{"formula": "ZnAgBaAs₂", "sg": "I4̄m2", "xc": "SevenNet-l3i5 (machine-learned potential)", "elastic constant C44 [GPa]": 16.45, "VRH Poisson's ratio": 0.359, "longitudinal acoustic velocity (polycrystalline average) [km s⁻¹]": 3.447, "speed of sound (shear waves, polycrystal) [km s⁻¹]": 1.615, "Debye temperature derived from elastic moduli [K]": 187.7}
{"formula": "FeIrNi", "sg": "I4mm", "xc": "SevenNet-l3i5 (machine-learned potential)", "remark": "doubtful: it relaxed to a cell whose proportions differ from the given one's by over 8%", "elastic constant C44 [GPa]": 109.8, "VRH Poisson's ratio": 0.314, "longitudinal acoustic velocity (polycrystalline average) [km s⁻¹]": 4.738, "speed of sound (shear waves, polycrystal) [km s⁻¹]": 2.467, "Debye temperature derived from elastic moduli [K]": 358.1}
{"formula": "Ga5BN6", "sg": "P3m1", "xc": "PET-OMAD-S (machine-learned potential)", "elastic constant C44 [GPa]": 87.59, "VRH Poisson's ratio": 0.353, "Vickers hardness (empirical model) [GPa]": 9.702}
{"formula": "InHg₂CuSe₄", "sg": "I4̄2m", "xc": "DFT-PBEsol", "elastic constant C44 [GPa]": 26.38, "VRH Poisson's ratio": 0.357, "longitudinal acoustic velocity (polycrystalline average) [km s⁻¹]": 3.386, "speed of sound (shear waves, polycrystal) [km s⁻¹]": 1.597, "Debye temperature derived from elastic moduli [K]": 179.8}
{"formula": "AlGa₂N₂P", "sg": "P3m1", "xc": "PET-OMAD-S (machine-learned potential)", "elastic constant C44 [GPa]": 62.78, "VRH Poisson's ratio": 0.293, "Vickers hardness (empirical model) [GPa]": 9.642, "longitudinal acoustic velocity (polycrystalline average) [km s⁻¹]": 6.915, "speed of sound (shear waves, polycrystal) [km s⁻¹]": 3.739, "Debye temperature derived from elastic moduli [K]": 519.7}
{"formula": "Co₅MnP", "sg": "P4/mmm", "xc": "PET-OMat-S (machine-learned potential)", "elastic constant C44 [GPa]": 153.4, "VRH Poisson's ratio": 0.240, "longitudinal acoustic velocity (polycrystalline average) [km s⁻¹]": 6.771, "speed of sound (shear waves, polycrystal) [km s⁻¹]": 3.958, "Debye temperature derived from elastic moduli [K]": 591.8}
{"formula": "V2MoZn", "sg": "P4/nmm", "xc": "MACE-MPA-0 (machine-learned potential)", "elastic constant C44 [GPa]": 30.72, "VRH Poisson's ratio": 0.379, "longitudinal acoustic velocity (polycrystalline average) [km s⁻¹]": 5.552, "speed of sound (shear waves, polycrystal) [km s⁻¹]": 2.452, "Debye temperature derived from elastic moduli [K]": 339.2}
{"formula": "Ti₂Hf₂GeSi", "sg": "P4mm", "xc": "MACE-MPA-0 (machine-learned potential)", "elastic constant C44 [GPa]": 88.02, "VRH Poisson's ratio": 0.293}